First-principles data

[r²SCAN+U] CoMn2F6 in C2/c: maximum atomic magnetic moment μ_max = 4.23 μ_B, magnetization = 0.00 T, energy change from FM to the most stable non-FM ordering = -13.6 meV per magnetic atom
[r²SCAN+U+rVV10] ZnMn2O4 (zinc manganite) in Fddd, #70: maximum atomic magnetic moment μ_max = 3.32 μ_B, magnetization = 0.00 T, energy change from FM to the most stable non-FM ordering = -45.7 meV per magnetic atom
[DFT-r2SCAN] Mn2CaSrP4 in Amm2, #38: maximum atomic magnetic moment μ_max = 3.64 μ_B, magnetization = 0.00 T, energy change from FM to the most stable non-FM ordering = -514 meV per magnetic atom
[DFT-r2SCAN] Zn3PdGd6 in Immm, #71: maximum atomic magnetic moment μ_max = 7.58 μ_B, magnetization = 2.24 T, magnitude of the spin polarisation P at the Fermi energy = 17 %, energy change from FM to the most stable non-FM ordering = 18 meV per magnetic atom